According to r²SCAN+rVV10 on rescaled rev-vdW-DF2 geometries, Sn in place of one Pt atom 2.3 Å below the Pt(111) surface (remark: the same calculation in rev-vdW-DF2 missed its lab check on pure metals) has an E_sub (Sn replacing Pt, solid α-Sn and solid Pt references) of -1.78 eV and a ΔE_seg (this site minus the equivalent site at 4.6 Å depth) of -0.28 eV.

According to HSE06 ΔSCF on r²SCAN+rVV10 geometries, a C atom (bonded to 3 H and Si; C-Si 1.84 Å) of intact adsorbed SiMe2(NMe2)2 on dehydrated a-SiO2 surface carrying free OH groups (1.4 per nm²) alongside strained, exposed Si atoms (coverage 0.69 per nm²) (remark: not checked against measurements; one small patch, and a learned potential made the glass; the surface is metastable, as it has a lower form) has a C 1s binding energy shift relative to C bonded to 3 H and one Si in gas-phase SiMe2(NMe2)2 of 0.69 eV.

According to LDA, rutile-type TiO2 with 1 Sc and 1 V substituted on the Ti sublattice per 8-formula-unit cell (lowest arrangement found, stress-free, space group P1, the ideal rutile cell's axes a ≤ b) (remark: the same calculation in PBEsol on the r2SCAN+rVV10 structure missed its lab check) has an optical dielectric constant along the a axis of 6.87, an optical dielectric constant along the b axis of 6.84 and a cc component of the high-frequency dielectric tensor ε_∞ of 8.14.

According to r²SCAN on r²SCAN+rVV10 geometries, a surface Mo atom (bonded to O and 10 Mo, and to O and C of the adsorbate; 1.1 Å below the adsorbate-free surface's top heavy atom) beside intact adsorbed W(CO)6 on Mo(110) with one threefold-site O atom per two top-layer Mo atoms (2×1 periodicity) (coverage 0.89 per nm²) (remark: at best metastable, as a reacted form is lower) has an atoms-in-molecules (AIM) charge on Mo in the ground state of 0.66 e and a q_Bader(Mo) with the core hole (hole charge included) of 0.21 e.

At the PBEsol on r²SCAN+rVV10 geometries level, a free-standing (110) film of 8 cation layers cut from monoclinic (P21/c) ZrO2 (at -3% biaxial strain, bare) (remark: not checked against measurements) shows a surface energy (mean of both faces, relative to the equally strained crystal) of 1.5 J/m^2, an excess energy over the strain-free bulk monoclinic polymorph (P21/c) of 486.6 meV per cation, a parent-crystal energy at the film's strain, referenced to the bulk monoclinic P21/c phase at zero strain of 56.6 meV per cation and an abs. face-to-face vacuum-level offset of 0.00 eV.

According to transition-state theory on ωB97M-V//r²SCAN+rVV10, the reaction Ru(tmm)(CO)3 → Ru(tmm)(CO)2* + CO (Ru(tmm)(CO)3 = tricarbonyl(trimethylenemethane)ruthenium) at a full inhibitor layer of dichlorodimethylsilane (bound by SiMe2Cl2 + H* → SiC2H6Cl* + HCl; 2.6 per nm²), less one molecule per cell, on NH2/NH-terminated amorphous Si3N4 (4.3 NH2/nm², 4.3 NH/nm²) (1.16 nm² cell, gas at 10 Pa) (remark: not checked against measurements; an unconfirmed saddle; its edge-sharing tetrahedra may be unusually reactive; one patch of a glass that a learned potential made; the slab has a lower form; with estimated vibrations) has an Arrhenius activation energy of the surface reaction starting from the adsorbed state at 250 °C of 1.71 eV, a log10[k(250 °C)/s⁻¹] for the adsorbed precursor state reacting of -3.0, a common logarithm of the rate coefficient for the reverse process (per second) at 250 °C of 6.7 and a log10 of the reactive sticking coefficient at 250 °C of -15.4.

According to B3LYP-D4/C-PCM, the aqueous cleavage of the Hf-O bond of Hf(OH)3-OAl(OH)2(H2O) (a cluster model of doped or mixed HfO2) by OH⁻ (3 further explicit waters, etchant at 1 mol/L, hydrolysis) (remark: this method missed its lab check; the metal has fewer neighbors than in many solids, so may react far more easily than its film; the metal may hold too few waters; ωB97M-V's barriers on metals are below measured ones; forms with a further bridge, which can be much lower, were left out) has a free energy difference at 25 °C between the two points that fix the ωB97M-V barrier (upper minus lower) of 33.7 kJ mol⁻¹.

At the PBEsol ΔSCF on r²SCAN geometries level, Mo on Hf's site in monoclinic HfO2 [P21/c] (charge +2, atom: Hf with 7 O at 2.03 to 2.22 Å, 4.0 Å from the defect) (remark: such values missed their lab check, which had only other elements; the frozen core may make Hf's shifts 10 to 20% too large) shows a ΔE_B(Hf 4f) relative to the perfect crystal of 0.54 eV.

According to r²SCAN-D4//ωB97X-D3(BJ), the EI fragmentation OsF + e⁻ → F⁺ + Os + 2e⁻ in the gas phase (remark: not checked against measurements; includes a large, rough spin-orbit shift) has a thermochemical threshold at 0 K of 22.34 eV.

At the r2SCAN level, a substitutional Cu impurity at the N site (Cu_N) in WN [Pm-3m] (rich limits set by the pure elements or spontaneous vacancies, ignoring other compounds) (remark: not checked against measurements) shows a defect formation energy of dissolved Cu, W-rich chemical potentials, bulk Cu reference of 2.44 eV and a defect formation energy of dissolved Cu, N-rich chemical potentials, bulk Cu reference of 3.40 eV.

According to optB88-vdW//rev-vdW-DF2, AlHF adsorbed on the W (110) facet (remark: the same calculation in rev-vdW-DF2 missed its lab check) has a formation energy relative to Al(s) and HF(g) of -3.28 eV.

At the scalar-relativistic LDA level, the B–Zn pair (neutral atoms, isolated) (lowest electronic state found, head-on collision, by centre-of-mass energy) (remark: not checked against measurements) shows a r_min(E = 1 eV) of 1.559 angstrom, a r_min(E = 3 eV) of 1.423 angstrom, a r_min(E = 10 eV) of 1.196 angstrom, a r_min(E = 30 eV) of 0.952 angstrom, a r_min(E = 100 eV) of 0.702 angstrom and a r_min(E = 300 eV) of 0.515 angstrom.